crystal, space group, functional, result
Ir₆Ru₅Co, Immm, r²SCAN, Co-projected spin moment magnitude from a calculation with spin-orbit coupling 1.98 μ_B; Ru-projected spin moment magnitude from a calculation with spin-orbit coupling 0.21 μ_B
NaGa2UI8, P2/m, r2SCAN+U, U-projected spin moment magnitude from a calculation with spin-orbit coupling 2.08 μ_B